First-principles data

Ca2CoRu3Si4 (P-4m2) / r²SCAN / worst-axis resistivity scaling figure of merit ρ0 × λ 23.0 ×10⁻¹⁶ Ω m²
Pt6CuIn (P4/mmm) / r²SCAN / C_abs/V of a small sphere in water (400–700 nm) 15 μm²/μm³ / C_abs/V of a small sphere in water (700–1350 nm) 3.7 μm²/μm³
BaYPt2P2 (P-3m1) / r²SCAN / shear elastic modulus 45.3 GPa / modulus of elasticity in tension 119 GPa / Poisson ratio 0.31 / crystal density 8.72 g/cm³ / bulk modulus B 103 GPa / elastic anisotropy (universal index) 0.35
Li6NIBr2 (C2/m) / r²SCAN / mean Bader basin volume V_Bader of Li 3.9 Å³ / mean Bader basin volume V_Bader of N 34.2 Å³ / mean Bader basin volume V_Bader of I 54.3 Å³ / mean Bader basin volume V_Bader of Br 43.7 Å³
YCu2O4 (I41/a) / r²SCAN / elastic constant C16 26.7 GPa
LaNi2RuGa4 (R-3m) / r²SCAN / magnitude of the Ni quadrupole coupling constant 3.72 MHz / highest pure quadrupole resonance frequency of nickel 1.86 MHz / electric field gradient Vzz at Ru -1.67 ×10²¹ V/m² / Ru quadrupolar asymmetry parameter ηQ 0.00 / magnitude of the Ru quadrupole coupling constant 18.5 MHz / highest pure quadrupole resonance frequency of ruthenium 5.56 MHz
TiNiPtZn (I-4m2) / r²SCAN / elastic constant C11 224 GPa / elastic constant C12 184 GPa / elastic constant C13 162 GPa / elastic constant C33 289 GPa / elastic constant C44 97.5 GPa / elastic constant C66 133 GPa
Mn3TiSe6 (R3) / r²SCAN / Drude plasma frequency 1.64 eV / rms Fermi velocity ⟨v_F²⟩^(1/2) 2.51 ×10⁵ m/s / product of resistivity and mean free path 49.3 ×10⁻¹⁶ Ω m² / min. plasma freq. 1.54 eV / largest principal plasma frequency 1.82 eV / ρλ along the most favorable axis 41.3 ×10⁻¹⁶ Ω m²